Crystal & Symmetry & Theory & Formation enthalpy [eV per atom] \\
\hline
sodium thioarsenate & R3c, rhombohedral & r²SCAN & -0.92 \\